{"compound": "perovskite CaTiO3 with 1 Ga for Ti and 1 interstitial H in 8 formula units", "system": "lowest arrangement found, stress-free, space group P1, pseudocubic axes a ≤ b ≤ c", "method": "DFT-PBEsol", "remark": "not checked against measurements", "lattice constant a [angstrom]": 3.806, "b lattice parameter [angstrom]": 3.814, "length of lattice vector c [angstrom]": 3.822, "V/Z [Å^3]": 55.46, "mean bridging-anion bond angle between neighbouring octahedra [degrees]": 152.8, "largest deviation of α, β or γ from 90° [degrees]": 1.4}
{"compound": "BCl3 on clean MgO(100)", "system": "coverage 0.71 per nm², intact", "method": "r2SCAN+rVV10", "remark": "not checked against measurements; a bond of the surface opens", "E_ad (negative values indicate attraction to the surface) [eV]": -2.27}
{"compound": "excess In atom in non-crystalline Si4O5N2", "system": "charge +2, Fermi level at mid-gap, mean over cells' lowest sites", "method": "PBEsol on r2SCAN geometries", "remark": "not checked against measurements; a learned potential made the glass", "solution energy referenced to bulk In [eV]": 3.00, "solution energy referenced to the isolated In atom [eV]": 0.28}
{"compound": "gas-phase reaction cyclo[CH(SiI3)CHCHCHCH] → Cp + SiI3", "method": "ωB97M(2)//PBE0-D3(BJ)", "remark": "not checked against measurements", "reaction enthalpy at 298 K [kJ/mol]": 294.6}
{"compound": "amorphous In-Ga-Zn-O (In:Ga:Zn = 1:2:1)", "system": "O atom (bonded to 2 In, 1 Ga and 1 Zn; 3.92 Å from the defect) at interstitial H (charge -1; as H on metal; nearest metals Ga at 1.7 Å, Zn at 1.7 Å, Ga at 2.5 Å, Zn at 2.7 Å and Ga at 3.0 Å)", "method": "DFT-r2SCAN", "remark": "not checked against measurements; a learned potential made the glass; usually not the lowest form at this charge; includes a lasting rearrangement of the glass; without the cell's charged background, about 0.2 eV higher per unit of positive charge; with the core hole its sign may differ", "ΔE_B(O 1s, initial state) with respect to the pristine-film O average [eV]": 0.62, "defect-induced initial-state shift in the O 1s binding energy of the same atom [eV]": 0.24}
{"compound": "a-In-Zn-O (In:Zn = 1:1) containing an H_i defect", "system": "162-atom sample no. 4, Fermi level at the conduction band minimum, against ½H2", "method": "HISS", "remark": "a learned potential made the glass; the activation energy is too high, to judge by measurements; the highest saddle's energy is only estimated; corrected for the glass's own relaxation", "formation energy of the most stable site plus percolation barrier for migration, charge +1 [eV]": 0.34}
{"compound": "thermal ALD of Ru on Ru(10-15) from Ru(C2H5)Cp(CO)2, then O3, then H2", "system": "doses: 10 Pa for 2 s then 100 Pa for 10 s then 100 Pa for 10 s, with 5 s purges", "method": "a mean-field microkinetic model on RPBE//rev-vdW-DF2 (worse than guessing on published processes)", "remark": "this model missed its lab check; every site acts as a step edge in the model; the precursor already loosens a ligand as it lands; the model has no sink for the precursor's carbon, so any that stays limits growth; self-limited growth", "net Ru growth per cycle at 200 °C [atoms/nm²]": 1.5}
{"compound": "BN", "space_group": "F-43m", "system": "C on B's site, charge -1, C relaxed off the site, no free-carrier scattering", "method": "r2SCAN + T-matrix and Boltzmann transport", "remark": "this method missed its lab check on dopants that give free carriers; the defect's scattering is probably a little low", "lattice thermal conductivity (LTC) with 1 × 10^17 defects/cm^3 at T = 300 K [W/(m·K)]": 813, "phononic thermal conductivity at 300 K with 1 × 10¹⁸ defects per cubic centimeter [W/(m·K)]": 805, "k_L (300 K, defect conc. 1e19 cm⁻³) [W/(m·K)]": 732, "phononic thermal conductivity at 300 K with 1 × 10²⁰ defects per cubic centimeter [W/(m·K)]": 460, "lattice thermal conductivity (LTC) with 1 × 10^21 defects/cm^3 at T = 300 K [W/(m·K)]": 211}
{"compound": "gas-phase fragmentation [IrH2F2]⁺ (rearranged structure) → H⁺ + IrHF2", "method": "ωB97M-V//ωB97X-D3(BJ)", "remark": "not checked against measurements", "dissociation energy (T = 0 K) [eV]": 6.56}
{"compound": "amorphous InGaZnO4 of low density (5.24 g/cm³)", "system": "O atom (bonded to 1 In, 1 Ga and 1 Zn at 1.81 to 2.08 Å), defect-free, quenched sample 8", "method": "LAK on r2SCAN geometries", "remark": "such values missed their lab check; a learned potential made the glass", "¹⁷O NMR quadrupolar coupling parameter C_Q [MHz]": 4.71}
{"compound": "β-Si3N4", "space_group": "P63/m", "system": "B on Si's site next to a vacancy of N, charge +1, spin 1/2, on the N site with 3 Si at a mean 1.73 Å, about Cs symmetry, nucleus: N with 3 Si at 1.70 to 1.76 Å, 1.7 Å from the atom with the most spin", "method": "DFT-HSE06", "remark": "this charge is never the stable one", "principal component of A(¹⁴N) with the smallest absolute value [MHz]": 10.7, "¹⁴N A-tensor eigenvalue of intermediate magnitude [MHz]": 10.9, "A(¹⁴N) principal value (largest in magnitude) [MHz]": 16.2, "core-polarization contribution to the ¹⁴N isotropic hyperfine coupling constant [MHz]": -1.52}
{"compound": "gas-phase reaction WF4(OH)2 → WF4(OH) + OH", "method": "a collision-limit estimate on PBE0-D3(BJ)", "remark": "not checked against measurements", "log10 of an upper bound on the high-pressure rate constant in s⁻¹ at 200 °C": -22.0, "log10 of an upper bound on the high-pressure rate constant in s⁻¹ at 300 °C": -15.0, "log10 of an upper bound on the high-pressure rate constant in s⁻¹ at 400 °C": -10.2}
{"compound": "silicon carbide", "space_group": "P63mc, no. 186", "system": "4H polytype, in compression along [2-1-10], other stresses relaxed", "method": "DFT-r2SCAN", "E_strain at 0.8% compressive strain [meV/atom]": 1.1, "E_strain at 2% compressive strain [meV/atom]": 6.8, "E_strain at 4% compressive strain [meV/atom]": 28.1, "E_strain at 6% compressive strain [meV/atom]": 65.6, "E_strain at 8% compressive strain [meV/atom]": 121.2, "E_strain at 10% compressive strain [meV/atom]": 196.8}
{"compound": "Pu2C3-type yttrium sesquicarbide", "method": "DFT-r2SCAN", "lattice constant a [angstrom]": 8.243, "measured": "a = 8.227 Å (body-centred cubic)"}
{"compound": "reaction Ru(acac)3* + H* → Ru(acac)2* + Hacac* on Ru/Si-terminated CsCl-type RuSi(110)", "system": "Hacac: acetylacetone (enol), acac: acetylacetonate", "method": "RPBE//rev-vdW-DF2", "remark": "this method puts whole depositions too far uphill", "ΔE of reaction with adsorbates at infinite separation [eV]": -0.92}
{"compound": "cubic indium(III) phosphide", "space_group": "F-43m, no. 216", "system": "V_P-V_In, charge +1, spin 1/2, about Cs symmetry, nucleus: In with 4 P at 2.56 Å, 4.8 Å from the atom with the most spin", "method": "DFT-HSE06", "remark": "the isotropic part lacks core polarization", "Fermi contact hyperfine parameter a of ¹¹⁵In [MHz]": -14.7, "anisotropic ¹¹⁵In hyperfine interaction constant b (A∥ = a + 2b) [MHz]": -0.35}
{"compound": "antipolar orthorhombic (Pbca) Hf0.5Zr0.5O2 with V on 12.5% of the cation sites and compensating vacancies on 3.12% of the cation sites", "system": "stress-free, one quasi-random Zr14Hf13V4O64 cell", "method": "r2SCAN+rVV10", "remark": "not checked against measurements", "shortest lattice parameter of the pseudocubic cell [angstrom]": 4.958, "pseudocubic lattice parameter b_pc, with a_pc ≤ b_pc ≤ c_pc [angstrom]": 5.057, "pseudocubic long-axis length [angstrom]": 5.214}
{"compound": "N segregant at the Ta-terminated Mo(110)/WC-type TaN(0001) coincidence interface", "system": "one solute atom per 1.05 nm², matched at 15:14 surface cells, rotated by 0.4°, TaN strained by 1.4% and -0.7%", "method": "RPBE", "remark": "the same calculation in r2SCAN missed its lab check; an idealized interface, with no sites tried inside the TaN", "free-surface minus interface segregation energy per solute atom (Rice-Wang, negative = embrittling), with the solute on the TaN fracture surface [eV]": -1.22}
{"compound": "gaseous RuMeCl2", "system": "name: dichloro(methyl)ruthenium", "method": "ωB97M-V without VV10//ωB97X-D3(BJ)", "total dipole moment [D]": 1.06}
{"compound": "the gas-phase addition MoOCl3 + CH3OH → Mo(CH3O)(OH)Cl3", "method": "CCSD(T)//ωB97X-D3(BJ)", "remark": "not checked against measurements", "enthalpy of reaction at 298 K [kJ/mol]": -17.3}
{"compound": "isolated system of one neutral technetium atom and one neutral tin atom", "system": "lowest electronic state found, relative to the separate atoms", "method": "scalar-relativistic CCSD(T)", "remark": "not checked against measurements", "interaction energy at a separation of 1.8 Å [eV]": 6.846, "interaction energy at a separation of 2.2 Å [eV]": -1.252, "interaction energy at a separation of 2.4 Å [eV]": -2.022}
{"compound": "tetragonal (P42/nmc) Hf0.5Zr0.5O2 with Pb on 6.25% of the cation sites and compensating vacancies on 3.12% of the O sites", "system": "stress-free, one quasi-random Hf15Zr15Pb2O62 cell", "method": "DFT-PBEsol", "remark": "not checked against measurements; the tetragonal cell is distorted, and is tetragonal only on average", "calculated E_g (counting any defect levels) [eV]": 3.19}
{"compound": "baddeleyite-type hafnium dioxide", "system": "V_O-La_Hf, charge +2, spin 1/2, on the O site with 3 Hf at a mean 2.08 Å, about C1 symmetry, nucleus: Hf with 7 O at 2.06 to 2.18 Å, 4.34 Å from the atom with the most spin", "method": "DD-PBE0 on HSE06 geometries", "Voronoi spin population of the atom [electrons]": 0.001}
{"compound": "Ga2Se3 (monolayer, structure type α-In2Se3)", "system": "at -4% biaxial strain, relaxed from a polar start, fourfold metal below and sixfold above", "method": "DFT-r2SCAN", "remark": "not checked against measurements", "calculated E_g [eV]": 1.28}